Calculated properties

Compound & Space group & experimental value & Method & Result \\
\hline
Mn5Cr3O16 & Cm & - & r2SCAN+U & pressure coefficient of the band gap dE_g/dP -4.6 meV/GPa; computed dE_g/d ln V 0.67 eV; computed slope of the minimum direct gap vs. ln(V/V0) 0.86 eV; log-log slope of magnetic moment versus volume 0.65; bulk modulus −V(∂P/∂V) 144 GPa \\
ZnInAlTe₃Se & P1, no. 1 & - & r2SCAN+rVV10 & pressure coefficient of the band gap dE_g/dP -62.3 meV/GPa; computed dE_g/d ln V 2.23 eV; bulk modulus −V(∂P/∂V) 35.8 GPa \\
pyrite-type FeSe₂ & - & FeSe2 (marcasite type (ferroselite), Pnnm): bulk modulus 121.6 GPa (single crystal, 298 K, second-order Birch-Murnaghan fit to 46 GPa, X-ray diffraction under pressure) & r²SCAN & pressure coefficient of the band gap dE_g/dP -19.2 meV/GPa; computed dE_g/d ln V 2.38 eV; computed slope of the minimum direct gap vs. ln(V/V0) 2.23 eV; bulk modulus −V(∂P/∂V) 124 GPa \\
Ca₃In₂Ge₃O₁₂ garnet & - & - & r²SCAN & pressure coefficient of the band gap dE_g/dP 41.7 meV/GPa; computed dE_g/d ln V -5.42 eV; computed slope of the minimum direct gap vs. ln(V/V0) -5.42 eV; bulk modulus −V(∂P/∂V) 130 GPa \\